r2SCAN meta-GGA run on MoNiP2 [P63/mmc], (10-10) surface, ending in P over MoNi finished: γ_surf = 1.80 J/m²